DFT results

Task: estimate the r2SCAN meta-GGA result for Sr4PdIn3 in Pmm2.
Answer: mean Bader basin volume (Sr) 23.6 Å³, mean Bader basin volume (Pd) 40.5 Å³ and mean Bader basin volume (In) 45.8 Å³

Task: estimate the r2SCAN meta-GGA result for LaFe2SiP in I4mm.
Answer: log moment slope with log volume 1.06 and hydrostatic bulk modulus 89.0 GPa

Task: estimate the r2SCAN+rVV10 shifted to the HSE06 gap result for LiAg5Br6 in P3m1.
Answer: refractive index at 589 nm (across c) 2.06 and refractive index at 589 nm (along c) 2.12

Q: What does r2SCAN meta-GGA give for VFeNiSi in F-43m?
A: The permittivity at 633 nm (ε1) is 11 and the permittivity at 633 nm (ε2) is 20.